Simulation summary

PBEsol on rescaled r2SCAN geometries predicts that an extra F atom in amorphous Al60Ti40 (in one cell, at the highest saddle of the easiest endless path, with nearby atoms Al 1.91, Al 1.99, Ti 2.09 Å away, without zero-point energy) (remark: not checked against measurements; for H in metallic glasses such barriers are mostly above the measured ones; a learned potential made the glass) has an activation energy of permeation (per atom, from F2 gas) of -2.06 eV and an activation energy of diffusion of 1.47 eV.
LAK on r2SCAN geometries predicts that an O atom (bonded to 1 In, 1 Ga and 1 Zn; to 2 In, 1 Ga and 1 Zn without the defect; 2.39 Å from the defect) at an O vacancy (charge +2; the missing O was bonded to 2 In and 1 Zn; nearest metals Zn at 2.3 Å, In at 2.3 Å, In at 2.8 Å, In at 3.1 Å and In at 3.2 Å) in amorphous InGaZnO_x (In/Ga/Zn molar ratio 2/1/3) (remark: such values missed their lab check; a learned potential made the glass) has a quadrupole coupling C_Q of ¹⁷O of 4.40 MHz.
r2SCAN+rVV10 gives the etch step (*C)3Si• + CH3Cl(g) → (*C)3SiCl + CH3(g) (the dangling bond taking Cl from CH3Cl) on (0001) face of 4H-SiC with one hydrogen atom bonded to every surface silicon atom (simulation cell of 0.98 nm²) (remark: not checked against measurements; on the hexagonally stacked one of this polytype's two terraces) an adsorption energy before reaction (negative if bound) of -0.19 eV, a reaction energy (from the separated reactants to the separated products) of -1.20 eV, a reaction energy (from the separated reactants to the adsorbed products, before desorption) of -1.29 eV and a desorption energy of the gaseous product of 0.09 eV.
PBE0-D3(BJ)//ωB97X-D3(BJ) gives the gas-phase reaction MoH2Cp2 + Si(NH2)(OSiH3)3 → MoH(NHSi(OSiH3)3)Cp2 + H2 (second reactant: a molecular model of an amino group on oxide; surface modeled: silicon oxynitride) (remark: not checked against measurements) an activation enthalpy at 298 K (from separated reactants, singlet path) of 216.6 kJ/mol.
r2SCAN predicts that a complex of a N-on-O antisite and a substitutional C impurity at the N site in sinoite (Si$_2$N$_2$O) (defect charge of +2) (remark: such values missed their lab check) has an initial-state N 1s binding-energy shift from the perfect crystal (one atom 0.7 Å from the defect's centre) of 4.00 eV, an initial-state N 1s binding-energy shift from the perfect crystal (one atom 2.7 Å from the defect's centre) of 1.31 eV, an initial-state N 1s binding-energy shift from the perfect crystal (one atom 2.8 Å from the defect's centre) of 1.11 eV, an initial-state O 1s binding-energy shift from the perfect crystal (one atom 2.8 Å from the defect's centre) of 1.17 eV, an initial-state N 1s binding-energy shift from the perfect crystal (one atom 3.0 Å from the defect's centre) of 1.75 eV and an initial-state N 1s binding-energy shift from the perfect crystal (one atom 3.3 Å from the defect's centre) of 1.42 eV.
B3LYP-D4/C-PCM predicts that the initial TS of Ge–Si bond oxidation in GeH(OH)$_2$–SiH$_3$ (SiGe cluster model) by H$_2$SO$_5$ in aqueous solution (3 further explicit waters, etchant at 1 mol/L, its parts already together, multistep oxidation; at this point: Si-O forms and 2 H transfers) has a Ge-Si distance (bond to the leaving group) of 2.439 Å and a magnitude of the imaginary frequency of 614 cm-1.
r2SCAN ΔSCF on r2SCAN+rVV10 geometries predicts that a C atom (in CH3; bonded to 3 H, and to 3 Cu of the surface) of the adsorbed product of the step AlMe3 → AlMe2* + Me* on clean Cu(111) (1.14 nm⁻² coverage) (remark: its lab check passed, but had no case like this; the product may have lower forms) has a core-level C 1s binding energy (from the Fermi level, calibrated to one measured line) of 283.60 eV.
HSE06 on r2SCAN+rVV10 geometries gives AlN with dual cation substitution by Sr (8.33%) and Ti (8.33%) in the layered-hexagonal (h-BN-type) phase, layers held planar (σ = 0, single SQS configuration, Al$_{40}$Sr$_4$Ti$_4$N$_{48}$) (remark: not checked against measurements) a highest filled level relative to the wurtzite phase's (aligned at the anions) of 0.55 eV and a lowest empty level relative to the wurtzite phase's (aligned at the anions) of 0.02 eV.
HSE06 predicts that a substitutional Hg impurity at the Ga site in beta-Ga$_2$O$_3$ (charge 0, spin 1/2, on the Ga site with 6 O at a mean 2.00 Å, about C1 symmetry, nucleus: Hg with 6 O at 2.10 to 2.40 Å, part of the defect and with the most spin) (remark: the isotropic part lacks core polarization) has an isotropic ¹⁹⁹Hg hyperfine coupling a of -1972 MHz and an axial ¹⁹⁹Hg hyperfine coupling b (A∥ = a + 2b) of -156 MHz.
HSE06 predicts that H interstitial close to the Si(001)/Si$_2$N$_2$O interface (1.0 Å on the Si side of interface 1, coordinated by 1 Si at charge +1 and by 1 Si at charge -1) (remark: one site in one model) has a net spin moment (charge state +1) of 0.00 μB, a length of the H atom's shortest bond, to Si (charge state +1) of 1.490 Å and an intrinsic atomic orbital (IAO) charge of the H atom (charge state +1) of -0.11 e.
r2SCAN+rVV10 predicts that rock-salt CaO with 2 Ba for Ca in 16 formula units (one quasi-random cell, stress-free, space group Fmmm) (remark: not checked against measurements) has a mean bond length of Ba of 2.589 Å, a shortest bond of Ba of 2.566 Å, an effective coordination number of Ba of 6, a largest displacement of Ba from its ideal site of 0.00 Å, a mean bond length of Ca of 2.416 Å and a shortest bond of Ca of 2.290 Å.
RPBE//rev-vdW-DF2 gives the reaction Ru(cymene)(tmm)* → Ru(cyclo[C(C(CH3)2)CHCHC(CH3)CHCH])(tmm)* + H* on Ru(0001) precovered with 10.1 H per nm² (1.59 nm² cell, cymene: p-cymene, tmm: trimethylenemethane) (remark: the search may have missed a lower arrangement of the layer; any barrier to entering the layer is left out) an energy of the transition state relative to the gas-phase reactant of 1.91 eV.